Computed values

1. MgAl₂Si₂ (#164): GGA-PBEsol line resistivity at 8 nm linewidth and 300 K (square cross-section) 82.1 μΩ·cm